Simulation summary

Calculations on the gas-phase dissociation InMe2 → InMe + CH3 with CCSD(T)//ωB97X-D3(BJ) (remark: not checked against measurements) yield a bond dissociation energy at 0 K of 1.02 eV.
With HSE06 on r2SCAN geometries, we obtain for an O atom (bonded to 2 In and 1 Ga; 2.89 Å from the defect) (the lower in coupling of 2 such) at an O vacancy holding one H (charge -1; as H on metal; the missing O was bonded to 1 In and 2 Ga; nearest metals Ga at 1.8 Å, In at 2.0 Å, Ga at 2.7 Å, Ga at 3.0 Å and Ga at 3.5 Å) in amorphous In-Ga oxide (In:Ga = 3:1) (remark: such values missed their lab check; a learned potential made the glass; it may ionize in a larger cell; metals trap two of the electrons, and in HSE06 such forms are almost never as stable as charge +1) a quadrupole coupling C_Q of ¹⁷O of -5.30 MHz.
Calculations on the gas-phase reaction Hf(OH)(OMe)3 → Hf(OH)(OMe)2 + OMe with a collision-limit estimate on CCSD(T)//PBE0-D3(BJ) (remark: not checked against measurements) yield a log10 of an upper bound on the high-pressure rate constant in s⁻¹ (200 °C) of -36.0, a log10 of an upper bound on the high-pressure rate constant in s⁻¹ (300 °C) of -26.4 and a log10 of an upper bound on the high-pressure rate constant in s⁻¹ (400 °C) of -19.6.
Calculations on the etch step (*Si)2GeF2 + F(g) → Ge-F-Si, with the radical bridging the two atoms whose bond has parted (F• breaking the Ge-Si back bond, from the Ge side; once the site has reacted with 1 F2; Ge in place of the reacting Si atom) on Si(100)-(2×1), with one F on each dimer atom (1.18 nm² cell) with HSE06-D3(BJ)//r2SCAN+rVV10 (remark: not checked against measurements; its electronic state is in doubt; other bonds change too) yield a reaction energy (from the separated reactants to the product) of -2.35 eV.
Calculations on CH3CH2CH2CH2(ads) on Pt(111) with optB88-vdW//rev-vdW-DF2 (remark: the same calculation in rev-vdW-DF2 missed its lab check) yield a formation energy (against CH4(g) and H2(g)) of 1.68 eV.
Calculations on a F_{O}-P_{Si} pair in alpha-quartz SiO2 (charge -2, atom: Si with 3 O at 1.67 to 1.72 Å, 1 F at 1.71 Å and 1 P at 2.44 Å, 1.2 Å from the defect) with r2SCAN yield a Bader charge of Si (ground state) of 2.90 e and a change in the Bader charge of Si (from the perfect crystal) of -0.33 e.
Calculations on Zn_{Ti} in TiN [No. 225] with r2SCAN yield a Bader charge of Zn of 1.22 e, a magnetic moment of Zn of 0.0 μB, a relaxation volume of 0.8 Å³ and a shortest Zn-N distance of 2.15 Å.
With ωB97M(2)//PBE0-D3(BJ), we obtain for the gas-phase reaction V(tBu)4 → V(tBu)3 + tBu a bond dissociation enthalpy at 298 K of 161.6 kJ/mol.
Calculations on the reaction NH3(g) + H* → NH2* + H2(g) (exchange with a surface group; the two bonds swap partners) at a surface C atom on H-covered 4H-SiC(000-1) (0.98 nm² cell) with r2SCAN+rVV10 yield a length of the new N-C bond in the product of 1.50 Å.
With r2SCAN, we obtain for InPtCa [No. 62] (at the r2SCAN equilibrium geometry, lattice constants ordered b < a < c) a product ρλ of resistivity and mean free path (constant mean free path, along a) of 19.3 ×10⁻¹⁶ Ω m², a product ρλ of resistivity and mean free path (constant mean free path, along b) of 11.7 ×10⁻¹⁶ Ω m², a product ρλ of resistivity and mean free path (constant mean free path, along c) of 23.9 ×10⁻¹⁶ Ω m² and a product ρλ of resistivity and mean free path (constant mean free path, from the conductivity's mean over directions) of 16.8 ×10⁻¹⁶ Ω m².
Calculations on decohesion between adjacent (100) planes in Co [No. 225] (split where the atomic layer spacing is 1.73 Å) with PBEsol yield a rigid separation energy (at a rigid opening of 0.15 Å) of 0.152 J/m², a rigid separation energy (at a rigid opening of 0.3 Å) of 0.526 J/m², a rigid separation energy (at a rigid opening of 0.45 Å) of 1.033 J/m², a rigid separation energy (at a rigid opening of 0.6 Å) of 1.604 J/m², a rigid separation energy (at a rigid opening of 0.64 Å) of 1.761 J/m² and a rigid separation energy (at a rigid opening of 0.8 Å) of 2.380 J/m².
Calculations on a (110) slab of AlPd [No. 198] (outer planes as cut: Al/Al/AlPd/Pd at depths of 0.0/0.4/1.1/1.8 Å) with r2SCAN+rVV10//rev-vdW-DF2 (remark: not checked against measurements) yield a surface energy (at mid-range chemical potentials) of 2.05 J/m².
With ωB97M-V//ωB97X-D3(BJ), we obtain for gaseous FeO(OH) (name: hydroxooxoiron) (remark: not checked against measurements; a ground state's spin is unsure; spin-contaminated) a vertical ionization energy of 10.27 eV.
With RPBE//r2SCAN+rVV10, we obtain for an inhibitor layer of butanethiol (bound by BuSH → C4H9S* + H*) on bare C54 TiSi2(001) surface (simulation cell cross-section 1.57 nm²) (remark: r2SCAN+rVV10 missed its lab check on layers' densities and losses; the slab has a lower form) a reaction energy per added molecule (from 3.8 to 4.5 per nm²) of 0.16 eV, a reaction energy per added molecule (from 4.5 to 5.1 per nm²) of 0.33 eV and a reaction energy per added molecule (from 5.1 to 5.7 per nm²) of 1.95 eV.
Calculations on H2 adsorbed on amorphous TiO2 with 4.1 OH per nm², carrying the product of O-H* + MoF6 → O-MoF5* + HF (with that O pulled off the surface in the product's settled form) (1.46 nm² cell) with r2SCAN+rVV10 (remark: not checked against measurements; one patch of a glass that a learned potential made; the precursor's own reaction is doubtful; the reference surface relaxed to a lower form) yield a molecular adsorption energy (negative if bound) of -0.03 eV.
Calculations on gaseous MoClI (name: chloroiodomolybdenum) with ωB97M-V//ωB97X-D3(BJ) (remark: not checked against measurements) yield a vertical ionization energy of 8.59 eV, an adiabatic ionization energy of 8.49 eV and an adiabatic electron affinity of 2.64 eV.